[DFT (r2SCAN)] ThCr2Si2-type Co2LaP2 (I4/mmm): rigidity modulus = 64 GPa, elastic modulus (E) = 163 GPa
[r2SCAN+rVV10] PbZn(BO3)2 (R-3): rigidity modulus = 66 GPa, elastic modulus (E) = 174 GPa
[DFT (r2SCAN)] Zr3Co39Ga38 (P4/m): rigidity modulus = 78 GPa, elastic modulus (E) = 203 GPa
[DFT (r2SCAN)] tetragonal Ag2MgS4Si (I-42m): rigidity modulus = 18 GPa, elastic modulus (E) = 49 GPa
[r2SCAN+U+rVV10] CoAl2O4 (P4122): rigidity modulus = 115 GPa, elastic modulus (E) = 295 GPa; vs measured: CoAl2O4 (Fd-3m): Young's modulus = 285 GPa (ceramic, 298 K, extrapolated to zero porosity)
[r2SCAN+rVV10] hexagonal O3RbSb (P6322): rigidity modulus = 36 GPa, elastic modulus (E) = 94 GPa
[DFT (r2SCAN)] HfTi3N4 (I4/mmm): rigidity modulus = 187 GPa, elastic modulus (E) = 461 GPa
[DFT (r2SCAN)] tetragonal Y2CoIn intermetallic (P4/mmm): rigidity modulus = 41 GPa, elastic modulus (E) = 102 GPa
[r2SCAN+U] orthorhombic CaV3O4 (calcium vanadium oxide) (Cmmm): rigidity modulus = 98 GPa, elastic modulus (E) = 245 GPa
[DFT-PBEsol] Nb3Au (P4/nmm): rigidity modulus = 43 GPa, elastic modulus (E) = 120 GPa
[r2SCAN+rVV10] monoclinic AcBrS (P21/c): rigidity modulus = 15 GPa, elastic modulus (E) = 39 GPa
[DFT (r2SCAN)] tetragonal PbPa2O6 (lead protactinium oxide) (I4/mmm): rigidity modulus = 64 GPa, elastic modulus (E) = 171 GPa